{"formula": "glassy SiO₂ of low density", "case": "one H2 molecule, at one supercell's bottleneck, with a closest H–O contact of 2.95 Å and its centre 3.24 Å from the nearest atom of the empty host", "xc": "transition-state theory on r²SCAN+rVV10", "remark": "not checked against measurements; the glass is a bond-switching model; may be far too high, as there is hardly a barrier; the top is approximate, as no saddle converged; uncertain by an order of magnitude or more; a real film may be far more permeable", "base-10 logarithm of the gas permeability of that cell in mol/(m·s·Pa) at 25 °C in the dilute limit": -11.0, "base-10 logarithm of the gas permeability of that cell in mol/(m·s·Pa) at 200 °C in the dilute limit": -11.0, "base-10 logarithm of the gas permeability of that cell in mol/(m·s·Pa) at 400 °C in the dilute limit": -11.0, "base-10 logarithm of the gas permeability of that cell in mol/(m·s·Pa) at 900 °C in the dilute limit": -10.8}